Calculated properties

Mo (110), bare, reaction Mo(CO)6 → Mo(CO)6* (between the inhibitors) at a full inhibitor layer of iodoethane (bound by EtI → C2H5* + I*; 2.6 per nm²), less one molecule per cell,, at a gas pressure of 10 Pa, in a 1.54 nm² simulation cell / transition-state theory on r2SCAN+rVV10 (remark: not checked against measurements; from a constrained structure, not a true saddle; the inhibitors move aside, over an unknown barrier; the top is only an upper limit; the top may be a constrained point on the way into the layer; with estimated vibrations) / log10 of the rate constant of the reverse reaction in s⁻¹ at 250 °C: -17.0 / lg of the reactive collision probability at the surface at 250 °C: 0.0
disordered RuO2 on Ru(0001) with an OH density of 3.8 nm⁻² (ruthenium native-oxide model), reaction O-H* + Hf(NMe2)4 → O-Hf(NMe2)3* + HNMe2 (Hf(NMe2)4 = tetrakis(dimethylamido)hafnium) at a full inhibitor layer of pyridine (bound by pyridine → pyridine*; 1.9 per nm²), less one molecule per cell,, at a gas pressure of 10 Pa, in a 1.57 nm² simulation cell / transition-state theory on r2SCAN+rVV10 (remark: not checked against measurements; from a constrained structure, not a true saddle; one patch of a glass that a learned potential made; with estimated vibrations) / log10 of the rate constant of the reverse reaction in s⁻¹ at 250 °C: 10.6 / lg of the reactive collision probability at the surface at 250 °C: 0.0
Cu (111), bare, reaction Ru(chd)(CO)3 → Ru(CO)3* + chd* (Ru(chd)(CO)3 = tricarbonyl(1,3-cyclohexadiene)ruthenium), at a gas pressure of 10 Pa, in a 0.88 nm² simulation cell / transition-state theory on rev-vdW-DF2//r2SCAN+rVV10 (remark: this method missed its lab check on sticking probabilities; a lower path may exist; a lower, reacted state exists; crowded by its periodic images) / log10 of the rate constant of the reverse reaction in s⁻¹ at 250 °C: 6.8 / log10 of forward reaction events per site per second at 250 °C, disregarding the reverse reaction: 4.0
bare TiN(100) slab, reaction [C2H5S2]* + Ru(tmm)(CO)3 → [C2H5S2]Ru(tmm)(CO)2* + CO (Ru(tmm)(CO)3 = tricarbonyl(trimethylenemethane)ruthenium) at a full inhibitor layer of 1,2-ethanedithiol (bound by ethanedithiol → C2H5S2* + ½ H2; 3.4 per nm²), less one molecule per cell,, at a gas pressure of 10 Pa, in a 1.78 nm² simulation cell / transition-state theory on rev-vdW-DF2//r2SCAN+rVV10 (remark: not checked against measurements; a higher saddle may lie on the way; an unconfirmed saddle; other bonds change too; the reference layer relaxed to a lower form; with estimated vibrations) / log10 of the rate constant of the reverse reaction in s⁻¹ at 250 °C: 3.8
a-SiO2 with an OH site density of 4.1 sites/nm², reaction O-H* + Ru(acac)2(CO)2 → O-Ru(acac)(CO)2* + Hacac (Ru(acac)2(CO)2 = bis(acetylacetonato)dicarbonylruthenium) at a full inhibitor layer of (dimethylamino)trimethylsilane (bound by SiMe3(NMe2) + H* → SiC3H9* + C2H7N; 2.8 per nm²), less one molecule per cell,, at a gas pressure of 10 Pa, in a 1.45 nm² simulation cell / transition-state theory on r2SCAN+rVV10 (remark: not checked against measurements; from a constrained structure, not a true saddle; one patch of a glass that a learned potential made; the slab has a lower form; the top may be a constrained point on the way into the layer; with estimated vibrations) / log10 of the rate constant of the reverse reaction in s⁻¹ at 250 °C: 10.7 / lg of the reactive collision probability at the surface at 250 °C: -10.7
a-HfO2 with an OH site density of 6.7 sites/nm², reaction [CH3S]* + HfCl4 → Cl* + [CH3S]HfCl3 at a full inhibitor layer of methanethiol (bound by MeSH + OH* → CH3S* + H2O; 3.3 per nm²), less one molecule per cell,, at a gas pressure of 10 Pa, in a 1.19 nm² simulation cell / transition-state theory on ωB97M-V//r2SCAN+rVV10 (remark: not checked against measurements; from a constrained structure, not a true saddle; in the adsorbed product the ligand only bridges to the surface; one patch of a glass that a learned potential made; the true top may be higher; with estimated vibrations) / log10 of the rate constant of the reverse reaction in s⁻¹ at 250 °C: 6.5
Ru (0001), bare, reaction C12H28NSi* → CH2* + C11H26NSi* at a full inhibitor layer of (dimethylamino)dimethyl(octyl)silane (bound by SiMe2(nOct)(NMe2) → SiC12H28N* + ½ H2; 1.9 per nm²), in-plane cell area 1.57 nm² / transition-state theory on optB88-vdW//r2SCAN+rVV10 (remark: r2SCAN+rVV10 missed its lab check on layers' densities and losses; some of the layer's molecules broke further as it was packed; the products may lie far above their lowest places; the reference surface relaxed to a lower form; with estimated vibrations) / log10 of the rate constant of the reverse reaction in s⁻¹ at 250 °C: 10.4
OH-terminated wz-CoO(0001), 5.7 bridge-bonded OH per nm², a model for cobalt's native oxide, reaction Hf(NO3)4 → Hf(NO3)3* + NO3*, at a gas pressure of 10 Pa, in a 1.40 nm² simulation cell / transition-state theory on HSE06-D3(BJ)//r2SCAN+rVV10 (remark: r2SCAN+rVV10 missed its lab check on sticking probabilities; a lower path may exist) / log10 of the rate constant of the reverse reaction in s⁻¹ at 250 °C: -1.5
clean (001) surface of C54-TiSi2, reaction [C2H3O2]* + Hf(NMe2)4 → NMe2* + [C2H3O2]Hf(NMe2)3* (Hf(NMe2)4 = tetrakis(dimethylamido)hafnium) at a full inhibitor layer of acetic acid (bound by AcOH → C2H3O2* + H*; 3.2 per nm²), at a gas pressure of 10 Pa, in a 1.57 nm² simulation cell / transition-state theory on optB88-vdW//r2SCAN+rVV10 (remark: not checked against measurements; from a constrained structure, not a true saddle; the slab has a lower form; with estimated vibrations) / log10 of the rate constant of the reverse reaction in s⁻¹ at 250 °C: 11.4
a-InGaZnO4 with an OH site density of 6.9 sites/nm², reaction Mo(PhEt)2 → Mo(PhEt)* + PhEt (Mo(PhEt)2 = bis(ethylbenzene)molybdenum), at a gas pressure of 10 Pa, in a 1.16 nm² simulation cell / transition-state theory on HSE06-D3(BJ)//r2SCAN+rVV10 (remark: r2SCAN+rVV10 missed its lab check on sticking probabilities; a lower path may exist; crowded by its periodic images; one patch of a glass that a learned potential made; the slab has a lower form) / log10 of the rate constant of the reverse reaction in s⁻¹ at 250 °C: 1.5 / lg of the reactive collision probability at the surface at 250 °C: -10.6
a-Si3N4 with 4.3 NH2/nm² and 4.3 NH/nm², reaction N-H* + Mn(iPr-amd)2 → N-Mn(iPr-amd)* + HiPr-amd (Mn(iPr-amd)2 = bis(N,N'-diisopropylacetamidinato)manganese), at a gas pressure of 10 Pa, in a 2.33 nm² simulation cell / transition-state theory on ωB97M-V//r2SCAN+rVV10 (remark: r2SCAN+rVV10 missed its lab check on sticking probabilities; a higher saddle may lie on the way; its edge-sharing tetrahedra may be unusually reactive; one patch of a glass that a learned potential made; the slab has a lower form) / log10 of the rate constant of the reverse reaction in s⁻¹ at 250 °C: 11.1 / lg of the reactive collision probability at the surface at 250 °C: -0.5
W(110), with half a layer of O in threefold hollows (2×1), reaction MoCl5 → MoCl4* + Cl* at a full inhibitor layer of (dimethylamino)trimethylsilane (bound by SiMe3(NMe2) → SiC3H9* + C2H6N*; 1.2 per nm²), 1.70 nm² cell, gas at 10 Pa / transition-state theory on rev-vdW-DF2//r2SCAN+rVV10 (remark: not checked against measurements; its electronic state is in doubt; with estimated vibrations) / log10 of the rate constant of the reverse reaction in s⁻¹ at 400 °C: 3.7
bare NiAl(110) slab, reaction MoO2Cl2 → MoO2Cl* + Cl* at a full inhibitor layer of butanethiol (bound by BuSH → C4H9S* + ½ H2; 6.5 per nm²), at a gas pressure of 10 Pa, in a 0.92 nm² simulation cell / transition-state theory on rev-vdW-DF2//r2SCAN+rVV10 (remark: not checked against measurements; a product has no bond to the surface, and might desorb; an inhibitor lifts off the surface, over an unknown barrier; from a constrained structure, not a true saddle; includes a rearrangement of the surface; the inhibitors move aside, over an unknown barrier; the top may be a constrained point on the way into the layer; with estimated vibrations) / log10 of the rate constant of the reverse reaction in s⁻¹ at 400 °C: 1.5
wurtzite ZnO(0001) surface hydroxylated with 5.6 OH/nm² at bridging sites, reaction MoCl5 → MoCl3* + Cl* + Cl* (in which further bonds part too), at a gas pressure of 10 Pa, in a 1.08 nm² simulation cell / transition-state theory on rev-vdW-DF2//r2SCAN+rVV10 (remark: this method missed its lab check on sticking probabilities; a lower path may exist; other bonds change too; the polar slab has an unscreened field) / log10 of the rate constant of the reverse reaction in s⁻¹ at 250 °C: -1.1 / lg of the reactive collision probability at the surface at 250 °C: 0.0
OH-terminated hexagonal La2O3(0001) at a coverage of 10.0 OH nm⁻², reaction O-H* + Hf(NMe2)4 → O-Hf(NMe2)3* + HNMe2 (Hf(NMe2)4 = tetrakis(dimethylamido)hafnium), at a gas pressure of 10 Pa, in a 1.20 nm² simulation cell / transition-state theory on optB88-vdW//r2SCAN+rVV10 (remark: r2SCAN+rVV10 missed its lab check on sticking probabilities; a lower path may exist; other bonds change too; the slab has a lower form; the surface has many forms, and lower ones may exist) / log10 of the rate constant of the reverse reaction in s⁻¹ at 250 °C: 7.5 / lg of the reactive collision probability at the surface at 250 °C: 0.0
bare W-terminated WC(0001), reaction Ru(EtCp)2 → C14H17Ru* + H* (by C-H scission; Ru(EtCp)2 = bis(ethylcyclopentadienyl)ruthenium) at a full inhibitor layer of (dimethylamino)trimethylsilane (bound by SiMe3(NMe2) → SiC4H12N* + CH3*; 1.1 per nm²), at a gas pressure of 10 Pa, in a 0.88 nm² simulation cell / transition-state theory on r2SCAN+rVV10 (remark: not checked against measurements; an unconfirmed saddle; with estimated vibrations) / log10 of the rate constant of the reverse reaction in s⁻¹ at 250 °C: 3.4 / lg of the reactive collision probability at the surface at 250 °C: -1.3
m-ZrO2(-111), hydroxylated with 4.5 μ2-OH per nm², bearing the product of O-H* + MoO2Br2 → O-MoO2Br* + HBr, reaction MoO2Br* + H2 → MoHO2* + HBr, at a gas pressure of 10 Pa, in a 1.33 nm² simulation cell / transition-state theory on optB88-vdW//r2SCAN+rVV10 (remark: not checked against measurements; the reference surface relaxed to a lower form) / log10 of the rate constant of the reverse reaction in s⁻¹ at 250 °C: 11.8 / lg of the reactive collision probability at the surface at 250 °C: -17.7
a-Al2O3 with an OH site density of 7.2 sites/nm², reaction acetone → acetone* (bound by its C and its O, with one of the surface's OH pulled off it and onto the C in the product's settled form), at a gas pressure of 10 Pa, in a 1.11 nm² simulation cell / transition-state theory on HSE06-D3(BJ)//r2SCAN+rVV10 (remark: r2SCAN+rVV10 missed its lab check on sticking probabilities; a lower path may exist; one patch of a glass that a learned potential made; the slab has a lower form) / log10 of the rate constant of the reverse reaction in s⁻¹ at 250 °C: 5.7
amorphous WO3 with 4.1 OH per nm² (a model of tungsten's native oxide), carrying the product of O-H* + Ru(EtCp)(NC4H4) → O-Ru(EtCp)* + pyrrole, reaction Ru(EtCp)* + H2 → RuH(EtCp)* + H* (with that H on an atom that held the fragment), 1.46 nm² cell, gas at 10 Pa / transition-state theory on rev-vdW-DF2//r2SCAN+rVV10 (remark: not checked against measurements; one patch of a glass that a learned potential made; the reference surface relaxed to a lower form) / log10 of the rate constant of the reverse reaction in s⁻¹ at 250 °C: 9.9
NH2/NH3-terminated AlN(0001) (75%/25% of top-layer Al sites) after N-H* + MoO2Br2 → N-MoO2Br* + HBr, reaction MoO2Br* + H2 → MoHO2* + HBr, at a gas pressure of 10 Pa, in a 1.00 nm² simulation cell / transition-state theory on rev-vdW-DF2//r2SCAN+rVV10 (remark: not checked against measurements; an unconfirmed saddle; the adsorbed by-product has given its proton to another atom; the polar slab has an unscreened field; the precursor's own reaction is doubtful; with estimated vibrations) / log10 of the rate constant of the reverse reaction in s⁻¹ at 250 °C: 11.8